Simulation summary

Crystal; System; Method; Remark; Smallest bond length d(Ta–Cl) [Å]; Ta-Cl bond length (max) [Å]; Minimum Ta–O bond distance to the substrate [Å]; d_max(Ta–O) to the surface [Å]; Vertical distance above the highest heavy atom of the adsorbate-free surface [Å]
a-HfO2 (6.7 OH/nm²); "Ta atom (in Cl4Ta; bonded to 4 Cl, and to 2 O of the surface) of the adsorbed product of the step O-H* + TaCl5 → O-TaCl4* + HCl, 0.84 nm⁻² coverage"; r2SCAN+rVV10; "one small patch, and a learned potential made the glass; the product may have lower forms"; 2.29; 2.50; 1.81; 2.10; 0.3